Compound, Space group, System, Theory, Remark, Total magnetic moment per atom [Bohr magnetons per atom]
rock-salt chromium nitride (001) surface, No. 225, 6.1 Å film, HSE06, not the ground state, 1.50